First-principles data

| formula | space group | system | measured | method | remark | result |
|---|---|---|---|---|---|---|
| trigonal AsBr6MgRb | P312 | - | - | BEEF-vdW | doubtful | directional harmonic mean hole mass ⟨1/m_h*⟩⁻¹ 6.541 m₀ |
| tetragonal NbO4Sb | I4_1/a | - | - | DFT-PBEsol | - | Γ-point frequency of the computational cell's topmost phonon branch 747.7 cm^-1 |
| CaMn2P2 | P-3m1 | - | - | DFT-HSE06 | doubtful: it relaxed to a cell whose proportions differ from the given one's by over 8% | formation energy per atom -0.87 eV/atom |
| hexagonal AgCu3 | P-6m2 | - | - | DFT-r2SCAN | - | average volume per atom 13.1 Å^3/atom |
| CsRbLi3Br5 | Cm | - | - | DFT-PBEsol | - | static k value 8.5 |
| triclinic AuBr3 (gold(III) bromide) | P-1 | pressure: 1.5 GPa | - | DD-RSH-CAM | - | calculated electronic band gap 1.76 eV |
| cubic AgAlIrMg | F-43m | - | - | MS1 | - | average volume per atom 15.1 Å^3/atom |
| rhombohedral Cr2Se3 (chromium(III) selenide) | R-3c | - | Cr2Se3 (γ): formation enthalpy = -246.7 kJ/mol, or -0.5114 eV/atom (298.15 K, from Gibbs energy at 453 K and calorimetric entropies, electrochemical cell) | DFT-HSE06 | - | formation energy per atom -0.84 eV/atom |
| triclinic WSCl4 (tungsten thiotetrachloride) | P-1 | - | - | r2SCAN+D3(BJ)-ATM | - | formation energy per atom -1.04 eV/atom |
| ZnSb2Se | R3m | - | - | r2SCAN+D3(BJ) | - | lattice constant a 4.063 Å; length of lattice vector c 24.01 Å; ρ_calc 5.628 g/cm3; mean nearest-neighbour distance 2.622 Å; mean interatomic distance between selenium and its 3 nearest neighbouring atoms 2.431 Å |
| monoclinic AuBa2 | C2/m | - | - | DFT-r2SCAN | - | average volume per atom 42.0 Å^3/atom |
| cubic InNiRuZr | F-43m | - | - | DFT-PBEsol | - | formation energy per atom -0.36 eV/atom |
| rhombohedral KAuF6 (potassium hexafluoroaurate) | R-3m | - | - | DFT-PBEsol | - | static k value 7.0 |
| trigonal CScTeY | P-3m1 | - | - | vdW-DF | - | calculated electronic band gap 0.00 eV |
| hexagonal AgAsLi2 | P6_3/mmc | - | - | HSEsol | - | near-Fermi-level density of states (DOS, window half-width ≈ 0.2 eV) 0.043 states/eV per atom |
| monoclinic HfLu2O5 | C2/c | - | - | SevenNet-l3i5 (machine-learned potential) | - | bulk modulus K 159 GPa |
| tetragonal ordered Sn0.3Si0.7 | I-4m2 | -0.5% biaxial strain parallel to (001) | - | HSE12s | - | average volume per atom 23.7 Å^3/atom |
| tetragonal BiGa2Sb | P-4m2 | lattice fixed to that of In2SbBi | - | DFT-r2SCAN | - | calculated electronic band gap 0.00 eV |
| monoclinic AsGa3InN3 | Cm | +3% biaxial strain parallel to (010) | - | DFT-r2SCAN | - | lowest ω_opt(Γ) (< 0 if imaginary) 78.87 cm^-1 |
| La2SeSHF | P-6m2 | 2 + 2 superlattice | - | DFT-r2SCAN | - | static k value 16.7 |
| tetragonal Ru3V2Zn | P4/mmm | - | - | DFT-r2SCAN | - | average volume per atom 13.4 Å^3/atom |
| cubic AlO6Sr2V | Fm-3m | - | - | DFT-HSE06 | - | calculated smallest valence-to-conduction band gap at the same k-point 2.745 eV |
| tetragonal BaLiMg2 | P4/mmm | - | - | DFT-PBEsol | - | ρ_calc 2.546 g/cm3; mean nearest-neighbour distance 3.454 Å; lattice constant a 5.845 Å; length of lattice vector c 3.683 Å; Li-site bond length averaged over the 8 nearest neighbours 3.454 Å |
| orthorhombic Ag2BaSn2 | Fmmm | - | - | DFT-PBEsol | - | near-Fermi-level density of states (DOS, window half-width ≈ 0.4 eV) 0.388 states/eV per atom |